According to HSE06, a (101̄0)-oriented slab of Pt₃GeBi₅ (thickness t ≈ 11 Å (ordered-cell indices)) has a theoretical bandgap of 0.00 eV. According to r²SCAN, substitutional Ba on the Sr site (BaSr) in Sr₂Pd₄GeAs₃ (C222, orthorhombic) (substituted fraction x = 1/6) has a substitution energy of 0.07 eV. At the PET-MAD-S 1.6 (machine-learned potential) level, Ba4SrAu5 (P4/mmm) shows a second-order elastic constant C44 of 17.93 GPa, a Voigt-Reuss-Hill Poisson ratio ν_VRH of 0.304, a longitudinal acoustic velocity (polycrystalline average) of 2.767 km s⁻¹, a polycrystalline transverse sound velocity of 1.469 km s⁻¹ and a θD from the mean sound velocity of 156.1 K. According to HSE06, substitutional Pb on the Co site (PbCo) in full-Heusler Co₂FeAl (substituted fraction x = 1/16) (remark: doubtful) has a net spin magnetic moment per cell of 45 μ_B. According to LDA, the (100) BaAu₂BiSb surface (P4/nmm, tetragonal) (4.9-Å-thick slab) has a surface energy of 0.76 J/m². According to MACE-MPA-0 (machine-learned potential), Nb₃WCN₃ (P3m1, trigonal) (remark: without LO-TO splitting) has an ω_max(Γ) of 539 cm⁻¹. According to HSE12s, PuOsB₄ (Cmmm, orthorhombic) (remark: not the ground state) has a total magnetic moment per atom of 0.83 Bohr magnetons per atom. According to GGA-PBEsol, the (001) MgScGa surface (Pnma, orthorhombic) (8.3-Å-thick slab) has an electron work function of 3.96 eV. According to r²SCAN, substitutional Ta on the Sc site (TaSc) in Sc₂FeRh₅B₂ (P4/mbm, tetragonal) (substituted fraction x = 1/8) has an electronic density of states near the Fermi level (within about 0.4 eV) of 0.390 states/eV per atom, a DOS spin polarization near EF of -22.90 %, a net spin magnetic moment per cell of 18.11 μ_B and a highest spin moment of any atom of 3.487 μ_B. According to r²SCAN+D3(BJ), a neutral Cu-on-Y antisite (next to 2 Cu and 5 Pd) in Y4Pd3Cu (Pmm2) (32-atom cell, from the pure elements) has an E_f of 2.28 eV. At the GGA-PBEsol level, SrCO3 (Ama2) shows an electron effective mass of 0.74 m0. At the r²SCAN level, a neutral vacancy on the Ta sublattice (VTa) in TaMo₄Si₃ (C2/c, monoclinic) (32-atom supercell, elemental reference states) shows an E_f of 1.47 eV.